Relaxed structures from a DFT study of these cases:
- an O vacancy with added 2 H near the interface of orthorhombic Hf0.5Zr0.5O2(100) on amorphous Al2O3
- an O vacancy near the interface of orthorhombic Hf0.5Zr0.5O2(100) on amorphous Al2O3

They can include metastable forms and reference structures, such as a clean host or a free molecule. Learned potentials proposed many of the starting structures, and made any amorphous part.

A periodic cell (Al54H2Hf25O180Zr25), relaxed in HSE06:
286
Lattice="11.3069 0 0 0.0483 11.343 0 0 0 24.4208" pbc="T T T"
O 6.207 1.599 0.093
O 7.107 3.971 0.058
O 3.605 8.184 0.102
O 7.527 8.687 0.099
O 4.479 10.781 0.085
O 1.378 3.401 0.16
O 4.698 4.5 0.223
O 8.626 6.113 0.157
O 10.072 10.084 0.372
O 8.966 2.19 0.471
O 11.131 6.467 0.509
O 1.812 10.998 0.501
Zr 6.41 11.11 0.935
Zr 4.14 6.392 1.042
Zr 1.905 1.648 1.122
Zr 8.868 4.257 1.137
Zr 11.097 8.326 1.21
Hf 1.072 5.072 1.409
Hf 9.866 0.623 1.537
Hf 5.536 3.046 1.455
Hf 7.55 7.218 1.492
Hf 3.243 9.736 1.451
O 3.772 1.832 1.789
O 8.153 10.966 1.951
O 10.646 4.05 2.066
O 1.529 8.614 2.063
O 5.923 6.192 2.229
O 9.45 7.93 2.407
O 0.414 1.147 2.477
O 2.795 5.65 2.51
O 5.084 10.219 2.451
O 7.304 3.417 2.553
O 6.047 1.224 2.699
O 3.851 8.008 2.722
O 1.622 3.407 2.777
O 8.365 5.676 2.782
O 10.553 10.297 2.857
O 0.382 6.412 3.09
O 7.101 8.555 3.09
O 2.646 10.953 3.106
O 9.395 1.782 3.194
O 4.878 3.958 3.204
Zr 4.345 0.634 3.715
Zr 8.796 9.658 3.695
Zr 11.145 2.894 3.766
Zr 6.59 5.132 3.848
Zr 2.111 7.43 3.774
Hf 7.558 1.844 4.062
Hf 3.072 4.087 4.102
Hf 9.884 6.371 4.062
Hf 5.329 8.649 4.075
Hf 0.802 10.897 4.088
O 3.195 2.026 4.621
O 0.959 8.863 4.645
O 7.736 11.119 4.62
O 10.018 4.344 4.653
O 5.452 6.618 4.695
O 0.157 1.284 5.11
O 2.418 5.829 5.111
O 9.224 8.104 5.077
O 4.698 10.39 5.101
O 6.94 3.535 5.165
O 5.815 1.294 5.369
O 1.321 3.548 5.399
O 8.101 5.831 5.367
O 3.561 8.124 5.372
O 10.388 10.368 5.431
O 8.855 2.034 5.805
O 4.352 4.303 5.829
O 11.135 6.577 5.801
O 6.636 8.86 5.787
O 2.101 11.093 5.82
Zr 1.951 1.786 6.394
Zr 8.75 4.083 6.395
Zr 4.229 6.364 6.395
Zr 11.016 8.629 6.39
Zr 6.515 10.895 6.379
Hf 9.982 0.617 6.708
Hf 5.492 2.872 6.729
Hf 0.963 5.142 6.712
Hf 7.771 7.419 6.701
Hf 3.257 9.694 6.732
O 6.081 6.276 7.244
O 3.777 1.728 7.301
O 10.583 3.988 7.286
O 1.534 8.587 7.302
O 8.323 10.824 7.301
O 0.457 1.114 7.715
O 7.26 3.412 7.724
O 2.729 5.668 7.694
O 9.534 7.955 7.756
O 5.047 10.204 7.771
O 6.138 1.149 8.033
O 1.614 3.39 8.045
O 8.455 5.677 7.974
O 3.895 7.95 7.99
O 10.661 10.2 8.025
O 7.182 8.522 8.441
O 9.408 1.77 8.459
O 4.906 3.985 8.481
O 0.384 6.286 8.452
O 2.691 10.813 8.495
Zr 4.385 0.583 9.04
Zr 11.106 2.863 9.033
Zr 6.64 5.154 8.993
Zr 2.123 7.366 8.999
Zr 8.88 9.686 9.055
Hf 0.83 10.812 9.302
Hf 7.614 1.843 9.393
Hf 3.106 3.985 9.355
Hf 9.89 6.365 9.366
Hf 5.392 8.563 9.373
O 5.394 6.528 9.82
O 0.967 8.806 9.944
O 7.735 11.146 9.947
O 3.205 1.965 9.954
O 10.041 4.344 9.964
O 2.479 5.714 10.235
O 0.196 1.19 10.28
O 7.073 3.588 10.281
O 9.305 8.101 10.424
O 8.069 5.877 10.542
O 4.747 10.327 10.462
O 3.542 8.042 10.637
O 10.325 10.406 10.624
O 5.756 1.341 10.728
O 1.293 3.486 10.7
O 6.756 8.862 11.009
O 8.877 1.983 11.147
O 11.139 6.595 11.194
O 2.11 10.947 11.211
O 4.378 4.198 11.258
Zr 1.839 1.603 11.543
Zr 8.592 4.124 11.637
Zr 4.123 6.259 11.618
Zr 6.552 10.845 11.626
Zr 11.069 8.724 11.665
Hf 0.835 5.036 11.933
Hf 7.87 7.391 11.963
Hf 3.347 9.523 12.039
Hf 9.99 0.571 12.162
Hf 5.227 2.669 12.287
O 5.931 6.729 12.352
O 10.42 4.119 12.598
O 2.41 5.928 12.74
O 8.448 10.629 12.703
O 3.359 1.937 12.789
O 1.531 8.524 12.798
H 5.167 9.783 12.822
O 0.334 1.587 12.924
O 7.048 3.295 12.945
O 8.285 5.669 13.093
O 11.151 10.322 13.102
O 6.02 0.716 13.229
O 9.656 8.047 13.163
O 3.891 7.734 13.383
O 1.35 3.778 13.737
O 7.296 8.286 13.797
O 9.387 1.958 13.866
Al 10.913 2.985 13.879
O 3.021 10.324 13.911
Al 5.625 7.585 13.951
Al 2.128 7.101 14.102
Al 8.678 9.457 14.089
O 4.403 3.616 14.235
Al 1.261 9.938 14.196
Al 7.889 2.696 14.353
Al 2.819 2.756 14.363
O 0.393 6.315 14.504
Al 7.709 5.694 14.752
O 5.926 5.973 14.817
Al 10.265 7.323 14.77
Al 6.39 0.265 14.878
H 2.712 1.148 14.955
Al 4.468 5.03 15.249
Al 4.077 9.845 15.249
O 1.702 8.448 15.305
O 7.793 10.51 15.277
O 8.077 4.101 15.411
O 2.821 5.784 15.35
O 10.11 9.056 15.399
O 6.973 1.768 15.486
O 10.768 3.843 15.521
Al 1.11 4.683 15.493
O 5.253 8.494 15.47
O 0.858 11.079 15.598
O 8.935 6.595 15.71
O 5.048 11.232 15.825
O 2.04 3.095 15.962
Al 1.742 1.306 16.37
Al 11.087 10.067 16.545
Al 9.38 3.986 16.632
O 3.2 9.928 16.752
O 4.46 4.868 17.006
Al 6.146 8.156 17.008
Al 2.172 8.595 17.03
Al 8.254 10.298 16.972
Al 7.345 1.979 17.179
O 9.089 2.326 17.243
O 1.147 5.297 17.252
O 7.887 8.62 17.316
O 6.663 6.463 17.413
O 9.847 10.941 17.417
Al 2.916 5.624 17.496
Al 4.327 11.091 17.526
O 2.875 0.9 17.706
O 0.499 1.442 17.688
Al 8.567 6.872 17.669
O 7.326 0.288 17.757
O 3.099 7.347 17.793
O 0.673 9.17 17.797
O 6.473 3.222 17.877
Al 5.968 4.856 17.919
O 5.39 9.429 17.926
O 8.984 5.069 17.97
Al 10.156 1.235 18.156
O 10.307 7.143 18.292
Al 0.211 5.866 18.618
O 5.076 0.331 18.997
Al 1.678 1.121 19.077
O 3.089 5.346 19.33
Al 11.318 8.351 19.299
Al 6.901 0.103 19.473
O 1.198 7.03 19.502
Al 4.992 9.205 19.596
O 10.174 2.093 19.742
O 5.871 4.938 19.679
O 7.971 6.804 19.721
O 1.666 2.841 19.751
O 10.841 4.724 19.779
Al 3.047 7.234 19.765
O 3.214 9.193 19.825
O 4.987 7.473 19.872
O 0.53 11.211 19.918
Al 9.036 5.137 19.956
O 8.735 0.155 20.073
O 9.81 8.919 20.136
O 8.121 3.695 20.316
Al 3.035 3.88 20.259
O 2.78 0.527 20.395
Al 4.452 1.095 20.442
O 6.788 1.635 20.364
O 4.441 2.849 20.355
Al 0.064 3.178 20.395
Al 6.303 6.459 20.351
O 6.379 10.027 20.36
Al 6.274 3.384 20.491
Al 8.584 1.96 20.632
Al 10.256 10.608 20.648
Al 2.047 10.258 20.705
O 0.797 8.983 20.961
Al 8.895 7.706 21.137
O 9.313 6.004 21.563
O 3.02 7.186 21.805
O 2.486 4.304 21.943
O 4.978 0.312 21.968
O 7.728 8.715 22.031
O 0.191 2.754 22.109
O 6.408 6.263 22.087
Al 6.297 10.309 22.108
O 6.236 3.53 22.297
O 8.729 2.068 22.399
O 0.457 6.377 22.44
Al 0.26 8.136 22.395
O 2.772 10.119 22.388
O 10.3 10.582 22.404
Al 2.113 5.916 22.645
O 5.282 8.902 22.562
Al 3.575 8.571 22.793
Al 1.763 2.986 22.909
O 9.858 8.003 22.892
Al 3.623 0.146 23.11
Al 6.581 7.793 23.111
Al 10.055 6.012 23.286
O 2.707 1.606 23.368
Al 7.298 2.504 23.404
Al 10.173 2.475 23.413
Al 6.054 4.99 23.412
Al 8.835 9.588 23.395
O 7.411 10.871 23.388
O 10.034 4.232 23.773
O 0.808 8.949 23.824
Al 0.237 10.688 23.809
O 11.132 1.104 24.232
O 5.92 6.697 24.339
O 2.417 5.836 24.371

A periodic cell (Al54H2Hf25O180Zr25, charge -1, net moment 1 μB), relaxed in HSE06:
286
Lattice="11.3069 0 0 0.0483 11.343 0 0 0 24.4208" pbc="T T T"
O 6.204 1.606 0.086
O 7.109 3.977 0.051
O 3.606 8.185 0.102
O 7.538 8.679 0.092
O 4.478 10.784 0.081
O 1.379 3.402 0.154
O 4.698 4.504 0.217
O 8.629 6.112 0.159
O 10.075 10.081 0.372
O 8.964 2.192 0.469
O 11.134 6.468 0.504
O 1.813 11.001 0.495
Zr 6.407 11.121 0.94
Zr 4.142 6.396 1.044
Zr 1.905 1.651 1.12
Zr 8.867 4.258 1.141
Zr 11.099 8.324 1.215
Hf 1.074 5.074 1.409
Hf 9.866 0.624 1.537
Hf 5.535 3.053 1.453
Hf 7.553 7.22 1.494
Hf 3.245 9.74 1.451
O 3.772 1.84 1.778
O 8.152 10.969 1.942
O 10.648 4.053 2.058
O 1.532 8.62 2.061
O 5.925 6.194 2.225
O 9.451 7.933 2.406
O 5.086 10.223 2.445
O 0.415 1.15 2.471
O 7.305 3.421 2.546
O 2.796 5.655 2.508
O 6.045 1.229 2.692
O 3.852 8.014 2.721
O 1.622 3.413 2.774
O 8.365 5.679 2.783
O 10.549 10.303 2.856
O 0.381 6.419 3.082
O 7.101 8.558 3.086
O 2.646 10.961 3.096
O 9.395 1.788 3.186
O 4.877 3.964 3.197
Zr 4.346 0.638 3.719
Zr 8.797 9.66 3.703
Zr 11.146 2.898 3.769
Zr 2.112 7.435 3.78
Zr 6.589 5.137 3.853
Hf 7.559 1.849 4.062
Hf 3.073 4.091 4.106
Hf 9.886 6.373 4.069
Hf 5.332 8.651 4.08
Hf 0.803 10.9 4.089
O 3.196 2.032 4.612
O 10.017 4.348 4.643
O 0.959 8.866 4.641
O 7.736 11.124 4.608
O 5.451 6.621 4.691
O 0.155 1.288 5.098
O 2.416 5.834 5.108
O 9.223 8.107 5.077
O 4.698 10.393 5.09
O 6.938 3.539 5.154
O 5.816 1.297 5.359
O 1.324 3.551 5.396
O 8.101 5.836 5.369
O 3.563 8.128 5.371
O 10.391 10.37 5.428
O 8.853 2.039 5.795
O 4.354 4.31 5.823
O 11.137 6.58 5.796
O 6.639 8.862 5.783
O 2.103 11.099 5.806
Zr 1.951 1.79 6.402
Zr 8.745 4.086 6.402
Zr 4.227 6.369 6.403
Zr 11.011 8.633 6.402
Zr 6.513 10.901 6.385
Hf 9.976 0.621 6.709
Hf 5.487 2.873 6.732
Hf 0.962 5.144 6.721
Hf 7.771 7.426 6.715
Hf 3.252 9.701 6.738
O 6.077 6.287 7.246
O 3.777 1.728 7.292
O 10.58 3.991 7.274
O 1.529 8.591 7.298
O 8.323 10.825 7.285
O 0.451 1.122 7.695
O 7.251 3.424 7.709
O 2.728 5.677 7.692
O 9.538 7.952 7.757
O 5.045 10.209 7.751
O 6.143 1.148 8.02
O 1.609 3.398 8.045
O 8.45 5.681 7.977
O 3.888 7.955 7.992
O 10.655 10.211 8.025
O 9.399 1.774 8.449
O 0.379 6.289 8.447
O 7.183 8.53 8.447
O 4.899 3.983 8.474
O 2.68 10.821 8.474
Zr 11.102 2.865 9.035
Zr 6.639 5.143 8.997
Zr 2.121 7.363 9.011
Zr 4.397 0.575 9.052
Zr 8.87 9.712 9.079
Hf 0.831 10.809 9.301
Hf 7.612 1.807 9.419
Hf 3.11 3.972 9.378
Hf 9.889 6.377 9.374
Hf 5.391 8.551 9.379
O 5.384 6.512 9.819
O 3.18 1.95 9.939
O 0.959 8.802 9.937
O 7.743 11.136 9.944
O 10.043 4.353 9.951
O 0.21 1.196 10.246
O 2.454 5.708 10.239
O 7.083 3.582 10.27
O 9.291 8.113 10.436
O 4.676 10.283 10.409
O 8.067 5.879 10.545
O 3.531 8.021 10.647
O 10.337 10.415 10.636
O 5.715 1.365 10.705
O 1.286 3.482 10.705
O 6.702 8.819 11.039
O 8.888 1.985 11.146
O 4.355 4.198 11.24
O 11.138 6.599 11.188
O 2.095 10.936 11.209
Zr 1.819 1.593 11.544
Zr 8.594 4.12 11.637
Zr 4.125 6.249 11.623
Zr 11.077 8.733 11.677
Zr 6.459 10.799 11.696
Hf 0.842 5.042 11.927
Hf 7.871 7.383 11.973
Hf 3.373 9.544 12.023
Hf 9.949 0.549 12.195
Hf 5.232 2.64 12.283
O 5.932 6.707 12.369
O 10.427 4.125 12.583
O 3.334 1.957 12.78
O 2.417 5.92 12.75
O 1.533 8.514 12.803
O 8.486 10.612 12.759
O 0.313 1.585 12.924
O 7.043 3.338 12.933
H 5.199 9.802 12.98
O 8.31 5.664 13.094
O 11.172 10.325 13.108
O 5.999 0.862 13.247
O 9.678 8.041 13.171
O 3.895 7.736 13.394
O 1.34 3.783 13.74
O 9.364 1.984 13.864
Al 10.901 2.991 13.868
O 7.345 8.184 13.867
O 3.016 10.331 13.906
Al 5.629 7.581 13.96
Al 2.133 7.11 14.096
Al 8.67 9.433 14.115
O 4.39 3.623 14.241
Al 1.272 9.936 14.194
Al 7.855 2.711 14.345
Al 2.813 2.764 14.356
O 0.402 6.306 14.51
Al 7.71 5.72 14.743
Al 6.4 0.255 14.834
O 5.924 5.968 14.829
Al 10.278 7.316 14.773
H 2.718 1.151 14.952
Al 4.116 9.851 15.21
Al 4.469 5.03 15.251
O 1.682 8.446 15.308
O 7.786 10.493 15.294
O 8.05 4.114 15.412
O 2.823 5.79 15.369
O 10.107 9.045 15.418
O 6.993 1.748 15.492
O 10.756 3.85 15.515
Al 1.101 4.684 15.486
O 5.261 8.48 15.484
O 0.863 11.078 15.604
O 8.961 6.574 15.728
O 5.069 11.236 15.817
O 2.033 3.093 15.96
Al 1.749 1.302 16.36
Al 11.094 10.059 16.546
Al 9.365 4.002 16.616
O 3.224 9.921 16.719
O 4.465 4.865 17.01
Al 6.158 8.154 17.008
Al 2.185 8.603 17.017
Al 8.26 10.297 16.979
Al 7.35 1.974 17.176
O 9.092 2.339 17.236
O 1.144 5.292 17.252
O 7.898 8.617 17.33
O 6.671 6.462 17.419
O 9.858 10.944 17.422
Al 2.915 5.627 17.475
Al 4.34 11.085 17.506
O 2.878 0.886 17.7
O 0.51 1.447 17.686
Al 8.576 6.869 17.665
O 7.347 0.29 17.775
O 3.093 7.349 17.796
O 0.686 9.171 17.803
O 6.477 3.213 17.889
Al 5.976 4.852 17.913
O 5.4 9.427 17.928
O 8.98 5.066 17.978
Al 10.164 1.25 18.129
O 10.313 7.138 18.299
Al 0.217 5.859 18.622
O 5.079 0.328 18.988
Al 1.686 1.114 19.071
O 3.088 5.343 19.321
Al 11.326 8.347 19.299
Al 6.901 0.097 19.479
O 1.2 7.022 19.512
Al 4.99 9.204 19.592
O 10.169 2.075 19.734
O 5.876 4.938 19.675
O 7.974 6.804 19.726
O 1.667 2.833 19.751
O 10.842 4.713 19.778
Al 3.047 7.229 19.755
O 3.214 9.191 19.822
O 4.986 7.471 19.872
O 0.537 11.209 19.923
Al 9.037 5.132 19.952
O 8.721 0.141 20.11
O 9.818 8.916 20.136
O 4.44 2.848 20.349
O 8.125 3.687 20.317
Al 3.034 3.879 20.251
Al 6.305 6.46 20.347
O 2.788 0.523 20.392
Al 4.459 1.094 20.434
O 6.781 1.632 20.368
Al 0.06 3.164 20.387
O 6.371 10.024 20.365
Al 6.275 3.382 20.483
Al 8.58 1.949 20.633
Al 10.257 10.607 20.649
Al 2.05 10.256 20.703
O 0.804 8.979 20.962
Al 8.899 7.703 21.135
O 9.318 6 21.561
O 3.026 7.183 21.807
O 2.485 4.302 21.938
O 4.979 0.314 21.966
O 7.733 8.715 22.027
O 0.187 2.748 22.104
O 6.41 6.264 22.084
Al 6.297 10.31 22.11
O 6.235 3.534 22.291
O 8.727 2.068 22.4
O 0.46 6.376 22.439
Al 0.263 8.135 22.396
O 2.776 10.117 22.385
O 10.307 10.578 22.405
Al 2.116 5.914 22.643
O 5.286 8.901 22.565
Al 3.579 8.569 22.793
Al 1.759 2.986 22.903
O 9.861 8 22.889
Al 3.622 0.147 23.107
Al 6.587 7.792 23.109
Al 10.057 6.01 23.285
O 2.705 1.606 23.359
Al 7.297 2.509 23.4
Al 10.171 2.475 23.413
Al 6.053 4.994 23.409
Al 8.837 9.586 23.395
O 7.412 10.869 23.39
O 10.034 4.231 23.77
O 0.81 8.947 23.825
Al 0.239 10.686 23.811
O 11.129 1.104 24.229
O 5.92 6.699 24.335
O 2.42 5.837 24.369

A periodic cell (Al54H2Hf25O180Zr25, charge -1, net moment 1 μB), relaxed in HSE06:
286
Lattice="11.3069 0 0 0.0483 11.343 0 0 0 24.4208" pbc="T T T"
O 6.201 1.603 0.09
O 7.103 3.975 0.057
O 3.603 8.185 0.103
O 7.535 8.675 0.09
O 4.471 10.784 0.082
O 1.373 3.4 0.151
O 4.692 4.502 0.218
O 8.626 6.111 0.161
O 10.069 10.079 0.372
O 8.951 2.191 0.464
O 11.129 6.464 0.505
O 1.804 11 0.497
Zr 6.401 11.118 0.937
Zr 4.137 6.395 1.041
Zr 1.898 1.649 1.118
Zr 8.861 4.259 1.14
Zr 11.092 8.32 1.21
Hf 1.07 5.072 1.407
Hf 9.858 0.625 1.536
Hf 5.53 3.052 1.454
Hf 7.548 7.221 1.493
Hf 3.237 9.74 1.45
O 3.765 1.84 1.78
O 8.144 10.969 1.945
O 10.643 4.051 2.056
O 1.522 8.621 2.061
O 5.916 6.201 2.226
O 9.444 7.936 2.409
O 5.078 10.226 2.447
O 0.406 1.154 2.471
O 7.297 3.425 2.55
O 2.789 5.659 2.509
O 6.038 1.231 2.694
O 3.843 8.018 2.724
O 1.616 3.417 2.773
O 8.356 5.682 2.784
O 10.54 10.31 2.859
O 0.372 6.42 3.085
O 7.093 8.56 3.09
O 2.637 10.963 3.097
O 9.385 1.791 3.185
O 4.869 3.968 3.197
Zr 4.335 0.645 3.716
Zr 8.788 9.666 3.703
Zr 11.136 2.904 3.766
Zr 2.101 7.441 3.779
Zr 6.58 5.144 3.851
Hf 7.55 1.855 4.062
Hf 3.064 4.099 4.104
Hf 9.876 6.381 4.069
Hf 5.322 8.658 4.08
Hf 0.794 10.907 4.089
O 3.184 2.039 4.61
O 10.003 4.354 4.64
O 0.947 8.873 4.641
O 7.726 11.128 4.614
O 5.441 6.628 4.693
O 0.144 1.295 5.099
O 2.406 5.841 5.112
O 9.212 8.116 5.081
O 4.689 10.401 5.093
O 6.929 3.547 5.156
O 5.805 1.307 5.359
O 1.312 3.56 5.393
O 8.09 5.848 5.371
O 3.553 8.136 5.372
O 10.379 10.378 5.431
O 8.84 2.045 5.798
O 4.344 4.319 5.822
O 11.123 6.587 5.798
O 6.624 8.869 5.796
O 2.093 11.107 5.807
Zr 1.94 1.799 6.398
Zr 8.732 4.096 6.401
Zr 4.22 6.379 6.403
Zr 10.999 8.641 6.401
Zr 6.499 10.913 6.385
Hf 9.963 0.628 6.711
Hf 5.481 2.885 6.731
Hf 0.952 5.152 6.72
Hf 7.759 7.433 6.721
Hf 3.244 9.71 6.737
O 6.069 6.293 7.249
O 3.767 1.74 7.283
O 10.567 3.995 7.267
O 1.521 8.597 7.295
O 8.307 10.833 7.299
O 0.438 1.132 7.695
O 7.243 3.435 7.713
O 2.72 5.685 7.698
O 9.524 7.968 7.765
O 5.035 10.221 7.757
O 6.131 1.162 8.018
O 1.594 3.412 8.04
O 8.441 5.693 7.978
O 3.884 7.967 7.991
O 10.645 10.221 8.026
O 0.365 6.3 8.444
O 9.381 1.767 8.459
O 4.889 3.998 8.47
O 7.176 8.533 8.477
O 2.668 10.831 8.475
Zr 4.379 0.602 9.046
Zr 11.086 2.878 9.031
Zr 6.633 5.147 9.001
Zr 2.108 7.381 9.005
Zr 8.862 9.725 9.081
Hf 0.817 10.837 9.3
Hf 7.594 1.801 9.434
Hf 3.094 4.005 9.37
Hf 9.877 6.387 9.376
Hf 5.379 8.579 9.387
O 5.391 6.538 9.82
O 3.161 1.977 9.922
O 10.019 4.357 9.936
O 0.952 8.823 9.939
O 7.674 11.11 9.971
O 0.195 1.223 10.248
O 2.436 5.736 10.245
O 7.061 3.579 10.281
O 9.267 8.127 10.442
O 4.679 10.323 10.415
O 8.06 5.879 10.545
O 3.529 8.043 10.62
O 10.315 10.431 10.635
O 5.695 1.359 10.699
O 1.277 3.514 10.703
O 8.868 1.973 11.146
O 6.629 8.829 11.127
O 4.342 4.231 11.215
O 11.129 6.609 11.186
O 2.066 10.972 11.189
Zr 1.81 1.635 11.54
Zr 8.599 4.128 11.641
Zr 4.146 6.284 11.611
Zr 11.063 8.745 11.677
Zr 6.429 10.831 11.751
Hf 0.861 5.075 11.941
Hf 7.863 7.379 11.98
Hf 3.319 9.57 11.976
Hf 9.939 0.556 12.211
Hf 5.243 2.697 12.266
O 5.952 6.642 12.389
O 10.444 4.124 12.562
O 3.35 1.964 12.754
O 2.453 5.95 12.755
O 1.53 8.519 12.794
O 8.448 10.604 12.759
O 0.313 1.584 12.927
O 7.046 3.401 12.933
O 8.356 5.672 13.092
O 11.167 10.328 13.11
O 6.071 0.975 13.201
O 9.683 8.045 13.167
O 3.956 7.814 13.346
O 1.357 3.781 13.725
H 5.72 10.075 13.65
O 9.359 1.988 13.832
Al 10.902 2.996 13.857
O 7.359 8.148 13.877
O 3.043 10.327 13.879
Al 5.652 7.546 13.984
Al 2.137 7.119 14.098
Al 8.677 9.413 14.125
O 4.397 3.619 14.223
Al 1.292 9.939 14.195
Al 2.825 2.749 14.344
Al 7.828 2.674 14.322
O 0.412 6.29 14.476
Al 7.729 5.687 14.734
Al 6.393 0.166 14.755
O 5.943 5.931 14.835
Al 10.287 7.299 14.764
H 2.717 1.139 14.931
Al 4.216 9.861 15.151
Al 4.477 5.014 15.252
O 1.672 8.438 15.296
O 7.825 10.468 15.304
O 8.057 4.077 15.396
O 2.84 5.797 15.358
O 10.126 9.018 15.418
O 7.011 1.672 15.456
O 10.766 3.84 15.504
Al 1.115 4.67 15.479
O 5.267 8.417 15.514
O 0.87 11.069 15.602
O 8.976 6.546 15.721
O 5.098 11.262 15.838
O 2.047 3.082 15.948
Al 1.755 1.286 16.353
Al 11.108 10.036 16.544
Al 9.366 3.974 16.605
O 3.264 9.907 16.652
O 4.466 4.848 17.009
Al 6.165 8.127 17.028
Al 2.22 8.608 16.993
Al 8.271 10.274 16.987
Al 7.349 1.932 17.135
O 9.097 2.31 17.216
O 1.156 5.284 17.242
O 7.909 8.592 17.337
O 6.685 6.434 17.424
O 9.875 10.916 17.432
Al 2.925 5.624 17.477
Al 4.351 11.069 17.488
O 2.874 0.855 17.695
O 0.515 1.444 17.679
Al 8.589 6.846 17.653
O 7.365 0.267 17.784
O 6.491 3.188 17.841
O 3.1 7.345 17.795
O 0.719 9.16 17.798
Al 5.987 4.822 17.901
O 5.41 9.412 17.933
O 8.998 5.045 17.97
Al 10.168 1.233 18.118
O 10.324 7.129 18.288
Al 0.222 5.846 18.613
O 5.08 0.316 18.983
Al 1.687 1.1 19.065
O 3.095 5.334 19.32
Al 11.34 8.336 19.29
Al 6.901 0.087 19.477
O 1.204 7.006 19.512
Al 4.995 9.193 19.593
O 10.168 2.062 19.724
O 1.67 2.822 19.748
O 5.884 4.913 19.665
O 7.981 6.784 19.725
O 10.848 4.702 19.775
Al 3.05 7.222 19.752
O 3.22 9.181 19.824
O 4.992 7.458 19.869
O 0.538 11.198 19.92
Al 9.043 5.118 19.95
O 8.719 0.127 20.124
O 9.828 8.901 20.133
Al 3.035 3.87 20.248
O 8.127 3.676 20.318
Al 6.309 6.439 20.336
O 2.788 0.515 20.39
Al 4.461 1.084 20.427
O 6.78 1.623 20.368
O 4.441 2.839 20.352
Al 0.06 3.149 20.378
O 6.371 10.018 20.37
Al 6.277 3.369 20.495
Al 8.581 1.936 20.63
Al 10.258 10.595 20.646
Al 2.053 10.247 20.7
O 0.811 8.968 20.96
Al 8.902 7.691 21.128
O 9.323 5.989 21.562
O 3.03 7.176 21.808
O 2.485 4.296 21.936
O 4.977 0.311 21.966
O 7.737 8.702 22.025
O 0.184 2.743 22.1
O 6.407 6.253 22.078
Al 6.293 10.309 22.111
O 6.237 3.525 22.299
O 8.727 2.061 22.398
O 0.462 6.372 22.442
Al 0.263 8.132 22.395
O 2.775 10.112 22.386
O 10.31 10.567 22.403
Al 2.116 5.909 22.64
O 5.287 8.898 22.567
Al 3.579 8.565 22.792
Al 1.755 2.982 22.899
O 9.862 7.991 22.894
Al 3.619 0.145 23.102
Al 6.587 7.783 23.101
Al 10.057 6.007 23.283
O 2.698 1.602 23.361
Al 7.304 2.503 23.41
Al 10.168 2.474 23.408
Al 6.049 4.988 23.407
Al 8.835 9.578 23.391
O 7.409 10.864 23.391
O 10.03 4.229 23.771
O 0.807 8.944 23.826
Al 0.234 10.683 23.81
O 11.121 1.102 24.229
O 5.917 6.694 24.331
O 2.416 5.834 24.369
